DFT results

crystal; symmetry; case; functional; remark; result
SnCSi10; C222; -; LDA; doubtful: it includes the strain energy of another functional's geometry; formation energy 0.13 eV/atom
AlBN2; R3m; neutral B vacancy defect, 28-atom supercell, elemental reference states; MACE-MPA-0 (machine-learned potential); -; formation energy E_f 3.94 eV
beta-Ge3N4; P63/m; S replacing N (site 1 of 2), 1 of 16 replaced; PBE+D3; doubtful: it includes the strain energy of another functional's geometry; substitution energy 2.32 eV
CdZn2Mg3O6(10-10) surface; P31m; 14.9 Å thin film; HSEsol; -; electron affinity 3.73 eV
Li5NaCl4Br2; C2/m; -; PBEsol; -; "mass density 2.686 g/cm^3; mean nearest-neighbor separation 2.512 angstrom; cell parameter a 6.502 angstrom; unit cell dimension b 11.23 angstrom; unit cell dimension c 6.491 angstrom; β angle of the conventional unit cell 110.3 °"
NbTaLi2O6; R3; -; PBE; -; average volume per atom 11.5 A^3/atom
As2Sb2SeTe5; Pm; two-dimensional crystal, 1L; HSE06; -; theoretical E_g (direct) 0.986 eV
TiHfSi2(100) surface; Pmn21; 7.4 Å thin film; LDA; -; work function φ 4.03 eV
PdNiGe2; Pmn21; (100) surface, 7.0 Å film; r²SCAN; -; density of states within about 0.2 eV of the Fermi energy 0.400 states/eV per atom
InNi2Sb(100) surface; Pmn21; 7.6 Å thin film; PBE; -; density of states within about 0.2 eV of the Fermi energy 0.489 states/eV per atom
Ge2CO2; I-4m2; neutral Ge-on-C antisite defect, -0.5% biaxial epitaxial strain on (001) (ordered-phase indexing), 25-atom simulation cell, elemental phases as reference; PBE+D3(BJ); -; formation energy E_f 3.19 eV
PtS2; P-3m1; two-dimensional crystal, 3-layer stack; PBE+D3(BJ); -; energy of cleavage 0.62 J/m2
PbFCl-type LaOCl(101) surface; -; 14.2 Å thin film; PBE; -; γ_surf 0.74 J/m2
TiPtSe4; P-3m1; neutral Se vacancy (next to 3 Pt), 24-atom cell; SCAN; -; density of states within about 0.4 eV of the Fermi energy 0.317 states/eV per atom
half-Heusler NbRuSb; F-43m; (110) surface, 8.7 Å film; PBE; -; ionization potential 4.18 eV
Zn2SSe; P3m1; -; PBEsol; -; theoretical band gap 1.46 eV
Ga3Te2Se; C2/m; -; PET-MAD-S 1.6+D3(BJ) (machine-learned potential); -; average volume per atom 29.0 A^3/atom
MoPO5; P4/n; neutral O vacancy defect (1-fold site), calculated in a cell of 28 atoms; PBEsol; -; "net spin magnetisation per cell 6.002 μB; largest local magnetic moment (spin contribution) 1.977 μB"
GeSi4C; P3m1; neutral C vacancy defect, calculated in a cell of 24 atoms; r²SCAN; doubtful; density of states within about 0.4 eV of the Fermi energy 0.139 states/eV per atom
GaInAsSb; R3m; (11-20) surface, 6.6 Å film; WC; -; ionization potential 4.74 eV
Nb2Br3Cl5; P1; -; PET-MAD-S 1.6+D3(BJ) (machine-learned potential); -; formation energy -1.47 eV/atom
RhTi2; I4/mcm; Ag replacing Rh, 25% Ag doping; WC; -; density of states within about 0.4 eV of the Fermi energy 1.580 states/eV per atom
A-type Lu2O3; P-3m1; (0001) surface, 11.4 Å film; HSE06@PBE; -; ionization potential 8.01 eV
SnZrS4; P2/m; two-dimensional crystal, 1L; PET-OMat-S (machine-learned potential); doubtful: it includes the strain energy of another functional's geometry; formation energy -0.91 eV/atom